Within DFT-PBEsol, the (10-10) surface of Na2ThF6 (P-62m) (5.2 Å film) is found to have a specific surface energy of 0.30 J/m^2.
Within DFT (r2SCAN), the (11-20) surface of Al3PAs2 (P3m1) (4.0 Å film) is found to have a specific surface energy of 0.72 J/m^2.
The (010) surface of demicheleite-(I) (bismuth sulfide iodide) (6.3 Å film) was studied in DFT (r2SCAN), where its specific surface energy equals 0.39 J/m^2.
Within DFT-PBEsol, the (111) surface of L12 TiZn3 (#221) (8.9 Å film) is found to have a specific surface energy of 1.62 J/m^2.
Within DFT-PBEsol, the (110) surface of B1 barium telluride (22.6 Å film) (remark: doubtful: it includes the strain energy of another functional's geometry) is found to have a specific surface energy of 0.56 J/m^2.
The (010) surface of WMoGeSi3 (Amm2) (4.6 Å film) was studied in DFT-PBE, where its specific surface energy equals 2.00 J/m^2.
Within DFT-PBEsol, the (100) surface of LaOs2Si2 (#139) (8.4 Å film) is found to have a specific surface energy of 2.34 J/m^2.
The (001) surface of WIrO4 (#14) (5.2 Å film) was studied in MACE-MPA-0 (machine-learned potential), where its specific surface energy equals 0.99 J/m^2.
The (110) surface of tin antimonide (SnSb) (#123) (8.7 Å film) was studied in DFT-PBEsol, where its specific surface energy equals 0.55 J/m^2.
Within optB88-vdW, the (101) surface of Co2B (I4/mcm) (6.4 Å film) (remark: doubtful: it includes the strain energy of another functional's geometry) is found to have a specific surface energy of 2.92 J/m^2.
Within PET-OMAD-S (machine-learned potential), the (010) surface of ordered Ta0.5Nb0.5P (#44) (6.7 Å film) is found to have a specific surface energy of 2.86 J/m^2.
The (11-20) surface of aluminum monoxycarbide (Al2CO) (#187) (6.9 Å film) was studied in DFT (r2SCAN) (remark: doubtful: it includes the strain energy of another functional's geometry), where its specific surface energy equals 1.36 J/m^2.
Within DFT-PBE, the (001) surface of germanium oxide (GeO2) (#96) (7.3 Å film) is found to have a specific surface energy of 1.41 J/m^2.
The (11-20) surface of BiSbTe (#156) (8.8 Å film) was studied in DFT-PBEsol, where its specific surface energy equals 0.44 J/m^2.
The (110) surface of RuCoSi2 (#123) (6.1 Å film) was studied in MACE-MPA-0 (machine-learned potential), where its specific surface energy equals 1.37 J/m^2.
The (001) surface of PdNi (#12) (13.0 Å film) was studied in MACE-MPA-0 (machine-learned potential), where its specific surface energy equals 1.73 J/m^2.
The (101) surface of NiIn2 (#140) (4.2 Å film) was studied in DFT (r2SCAN) (remark: doubtful: it includes the strain energy of another functional's geometry), where its specific surface energy equals 0.83 J/m^2.
The (11-20) surface of HfZrNbN3 (P3m1) (4.8 Å film) was studied in DFT (r2SCAN), where its specific surface energy equals 2.71 J/m^2.
Within DFT (r2SCAN), the (11-20) surface of HfZrCN (#160) (4.9 Å film) (remark: doubtful: it includes the strain energy of another functional's geometry) is found to have a specific surface energy of 3.46 J/m^2.
The (100) surface of ordered In0.8Ga0.2Sb (#44) (9.1 Å film) was studied in DFT-PBEsol, where its specific surface energy equals 0.46 J/m^2.
Within r2SCAN+D3(BJ), the (11-20) surface of InGaNAs (#156) (7.2 Å film) (remark: doubtful: it includes the strain energy of another functional's geometry) is found to have a specific surface energy of 0.03 J/m^2.
Within DFT (r2SCAN), the (10-10) surface of wurtzite InP (P63mc) (14.2 Å film) is found to have a specific surface energy of 0.63 J/m^2. Experimentally, InP (F-43m) has a surface energy of 0.86 J/m² ((110) face, fracture surface energy).
The (100) surface of MgAg3 (#139) (6.1 Å film) was studied in DFT (r2SCAN) (remark: doubtful: it includes the strain energy of another functional's geometry), where its specific surface energy equals 1.03 J/m^2.
Within DFT-PBE, the (11-20) surface of AuAsTe2 (#156) (9.4 Å film) (remark: doubtful: it includes the strain energy of another functional's geometry) is found to have a specific surface energy of 0.09 J/m^2.
Within DFT (r2SCAN), the (11-20) surface of copper chromium disulfide (CuCrS2) (#160) (5.2 Å film) (remark: doubtful: it includes the strain energy of another functional's geometry) is found to have a specific surface energy of 0.81 J/m^2.
Within DFT (LDA), the (100) surface of monoclinic GaAlO3 (C2/m) (11.5 Å film) is found to have a specific surface energy of 0.92 J/m^2.
The (100) surface of BaSrRuO4 (I4mm) (7.8 Å film) was studied in PW91 (remark: doubtful: it includes the strain energy of another functional's geometry), where its specific surface energy equals 0.95 J/m^2.
The (10-10) surface of Ta2NbP3 (#189) (9.9 Å film) was studied in PET-OMat-S (machine-learned potential), where its specific surface energy equals 2.36 J/m^2.
Within DFT-PBE, the (110) surface of MnFePtCo (#99) (4.1 Å film) is found to have a specific surface energy of 1.81 J/m^2.
Within MACE-MPA-0 (machine-learned potential), the (11-20) surface of InAlNSb (P3m1) (5.9 Å film) is found to have a specific surface energy of 0.37 J/m^2.
The (010) surface of C54 titanium disilicide (6.1 Å film) was studied in DFT-PBEsol, where its specific surface energy equals 2.15 J/m^2.
The (11-20) surface of MoSiC2 (#156) (6.2 Å film) was studied in vdW-DF (remark: doubtful: it includes the strain energy of another functional's geometry), where its specific surface energy equals 1.91 J/m^2.